crystal & space group & system & theory & remark & result \\
\hline
monoclinic hafnium dioxide & P2$_{1}$/c & point defect Na$_\text{Hf}$, μ$_{tot}$(q = +1) = 2 μB, μ$_{tot}$(q = 0) = 1 μB & HISS & the same atoms are lower as another defect; such values missed their lab check & structural relaxation energy of the q = 0 state from the atomic positions of the q = +1 state 1.70 eV \\
alpha-quartz silicon dioxide & P3$_{2}$21 & point defect Cd$_\text{Si}$, μ$_{tot}$(q = +1) = 1 μB, μ$_{tot}$(q = 0) = 0 μB & HISS & it has rearranged away from the named sites; the same atoms are lower as another defect; such values missed their lab check & structural relaxation energy of the q = +1 state from the atomic positions of the q = 0 state 1.53 eV; mean number of phonons emitted (Huang–Rhys factor) on relaxing in charge state +1 from the charge 0 geometry 59; ħΩ (charge +1, +1/0 configuration coordinate) 22 meV; structural relaxation energy of the q = 0 state from the atomic positions of the q = +1 state 1.70 eV; mean number of phonons emitted (Huang–Rhys factor) on relaxing in charge state 0 from the charge +1 geometry 54; ħΩ (charge 0, +1/0 configuration coordinate) 27 meV \\
beta-silicon nitride & P6$_{3}$/m & point defect Os$_\text{Si}$, μ$_{tot}$(q = -5) = 1 μB, μ$_{tot}$(q = -6) = 0 μB & HISS & an unsure charge correction; such values missed their lab check & structural relaxation energy of the q = -5 state from the atomic positions of the q = -6 state 0.68 eV; mean number of phonons emitted (Huang–Rhys factor) on relaxing in charge state -5 from the charge -6 geometry 10; ħΩ (charge -5, -5/-6 configuration coordinate) 53 meV; structural relaxation energy of the q = -6 state from the atomic positions of the q = -5 state 0.67 eV; mean number of phonons emitted (Huang–Rhys factor) on relaxing in charge state -6 from the charge -5 geometry 10; ħΩ (charge -6, -5/-6 configuration coordinate) 54 meV \\